Calculated properties

Calculations on Rb2TeO2F4 (space group C2/m) with SevenNet-l3i5 (machine-learned potential) (remark: without LO-TO splitting) yield a highest Γ-point phonon frequency of 793 cm^-1.
Calculations on Ni2AgIn (space group P-3m1) with PBEsol (remark: without LO-TO splitting) yield a highest Γ-point phonon frequency of 282 cm^-1.
With EAM (force field), we obtain for Zr4FeAg (space group P4/mcc) (remark: doubtful: it relaxed to a cell whose proportions differ from the given one's by over 8%; without LO-TO splitting) a highest Γ-point phonon frequency of 254 cm^-1.
Calculations on CaIrB (space group #12) with PET-OMAD-S (machine-learned potential) (remark: doubtful; without LO-TO splitting) yield a highest Γ-point phonon frequency of 858 cm^-1.
Calculations on Sr₂TaO₄ (space group #139) with MACE-MPA-0 (machine-learned potential) (remark: without LO-TO splitting) yield a highest Γ-point phonon frequency of 571 cm^-1.
With PET-OMat-S (machine-learned potential), we obtain for SrRhCoSi₂ (space group #119) (remark: without LO-TO splitting) a highest Γ-point phonon frequency of 388 cm^-1.
With PET-OMat-S (machine-learned potential), we obtain for In₅N₃P₂ (space group #160) (remark: without LO-TO splitting) a highest Γ-point phonon frequency of 512 cm^-1.
Calculations on FeCoNi₄ (space group #25) with PBEsol (remark: without LO-TO splitting) yield a highest Γ-point phonon frequency of 285 cm^-1.
Calculations on CaRuP (space group P4/nmm) with PET-OMAD-S (machine-learned potential) (remark: without LO-TO splitting) yield a highest Γ-point phonon frequency of 352 cm^-1.
With PBEsol, we obtain for Au₂AgZn (space group #123) (remark: without LO-TO splitting) a highest Γ-point phonon frequency of 177 cm^-1.
With PBEsol, we obtain for PtPd₂Au (space group #12) (remark: doubtful: it relaxed to a cell whose proportions differ from the given one's by over 8%; without LO-TO splitting) a highest Γ-point phonon frequency of 210 cm^-1.
Calculations on Co₂PtNi₂Al₅ (space group #123) with MACE-MPA-0 (machine-learned potential) (remark: without LO-TO splitting) yield a highest Γ-point phonon frequency of 353 cm^-1.
Calculations on Co4Ni8Cu (space group C2/m) with EAM (force field) (remark: without LO-TO splitting) yield a highest Γ-point phonon frequency of 310 cm^-1.
Calculations on Sc₃ZnN (space group #167) with PET-OMAD-S+D3(BJ) (machine-learned potential) (remark: without LO-TO splitting) yield a highest Γ-point phonon frequency of 520 cm^-1.
Calculations on InGa₂P₂Sb (space group #8) with PBEsol (remark: without LO-TO splitting) yield a highest Γ-point phonon frequency of 358 cm^-1.
Calculations on La2LuScO6 (space group P-6m2) with SevenNet-0 (machine-learned potential) (remark: without LO-TO splitting) yield a highest Γ-point phonon frequency of 656 cm^-1.
Calculations on MgScPd₄Sn₂ (space group #166) with PBEsol (remark: without LO-TO splitting) yield a highest Γ-point phonon frequency of 242 cm^-1.
With MACE-MPA-0 (machine-learned potential), we obtain for Ni5Si (space group Pmmn) (remark: without LO-TO splitting) a highest Γ-point phonon frequency of 296 cm^-1.
Calculations on SrFe₂NAs (space group #63) with PET-OMat-S (machine-learned potential) (remark: without LO-TO splitting) yield a highest Γ-point phonon frequency of 771 cm^-1.
With PBEsol, we obtain for Ga₆P₅As (space group #157) (remark: without LO-TO splitting) a highest Γ-point phonon frequency of 375 cm^-1.
With EAM (force field), we obtain for FePdNi (space group I4mm) (remark: without LO-TO splitting) a highest Γ-point phonon frequency of 252 cm^-1.
With PBEsol, we obtain for HfZrGe₂ (space group #26) (remark: without LO-TO splitting) a highest Γ-point phonon frequency of 261 cm^-1.
With PBEsol, we obtain for AgCu₉ (space group #83) (remark: without LO-TO splitting) a highest Γ-point phonon frequency of 247 cm^-1.
Calculations on K₃CrH₆ (space group #225) with PBEsol (remark: without LO-TO splitting) yield a highest Γ-point phonon frequency of 1636 cm^-1.